We ran optB88-vdW//r²SCAN+rVV10 on (1,3-cyclohexadiene)(p-cymene)ruthenium adsorbed on a full inhibitor layer of (dimethylamino)trimethylsilane (bound by SiMe3(NMe2) + H* → SiC3H9* + C2H7N; 2.8 per nm²), less one molecule per cell, on non-crystalline SiO2 with 4.1 surface OH groups per square nanometer (A = 1.45 nm² per cell) (remark: not checked against measurements; one patch of a glass that a learned potential made; the slab has a lower form) and found that its energy change on adsorption of the intact molecule (negative if bound) is -1.20 eV.
When MoO2Cl2 adsorbed on a full inhibitor layer of butanethiol (bound by BuSH → C4H9S* + ½ H2; 5.7 per nm²) on clean (0001) facet of Ru (A = 1.57 nm² per cell) is calculated with rev-vdW-DF2//r²SCAN+rVV10 (remark: not checked against measurements; it binds more strongly between the inhibitors), the energy change on adsorption of the intact molecule (negative if bound) is -0.57 eV.
We ran rev-vdW-DF2//r²SCAN+rVV10 on HfCl4 adsorbed on a full inhibitor layer of iodoethane (bound by EtI → C2H5* + I*; 2.7 per nm²), less one molecule per cell, on clean (111) facet of Cu (A = 1.48 nm² per cell) (remark: not checked against measurements) and found that its energy change on adsorption of the intact molecule (negative if bound) is -0.95 eV.
When bis(ethylbenzene)molybdenum adsorbed on a full inhibitor layer of acetylacetone (enol) (bound by Hacac + NH2* → C5H7O2* + NH3; 3.4 per nm²), less one molecule per cell, on a-Si3N4 with 4.3 NH2/nm² and 4.3 NH/nm² (A = 1.16 nm² per cell) is calculated with r²SCAN+rVV10 (remark: not checked against measurements; crowded by its periodic images; one patch of a glass that a learned potential made; the slab has a lower form), the energy change on adsorption of the intact molecule (negative if bound) is -0.94 eV.
We ran optB88-vdW//r²SCAN+rVV10 on trimethylaluminium adsorbed on a full inhibitor layer of acetic acid (bound by AcOH + OH* → C2H3O2* + H2O; 5.4 per nm²) on non-crystalline Al2O3 with 7.2 surface OH groups per square nanometer (A = 1.11 nm² per cell) (remark: not checked against measurements; one patch of a glass that a learned potential made; the reference layer relaxed to a lower form; the slab has a lower form) and found that its energy change on adsorption of the intact molecule (negative if bound) is -1.30 eV.
When Mo(CO)6 adsorbed on a full inhibitor layer of CF3COOH (bound by CF3COOH → C2OF3* + O* + ½ H2; 3.4 per nm²) on bare W(110) (1.48 nm² cell) is calculated with rev-vdW-DF2//r²SCAN+rVV10 (remark: not checked against measurements), the energy change on adsorption of the intact molecule (negative if bound) is 0.05 eV.
When tetrakis(dimethylamido)hafnium adsorbed on a full inhibitor layer of hexamethyldisilazane (bound by SiMe3(NHSiMe3) + H* → SiC3H9* + SiC3H11N; 2.5 per nm²) on amorphous HfO2 with 6.7 OH per nm² (1.19 nm² cell) is calculated with rev-vdW-DF2//r²SCAN+rVV10 (remark: not checked against measurements; one patch of a glass that a learned potential made), the energy change on adsorption of the intact molecule (negative if bound) is -0.69 eV.
We ran rev-vdW-DF2//r²SCAN+rVV10 on bis(cyclopentadienyl)ruthenium adsorbed on a full inhibitor layer of butanal (bound by butanal → C4H7O* + ½ H2; 5.6 per nm²) on TiN (100), bare (A = 1.78 nm² per cell) (remark: not checked against measurements; its electronic state is in doubt) and found that its energy change on adsorption of the intact molecule (negative if bound) is -0.49 eV.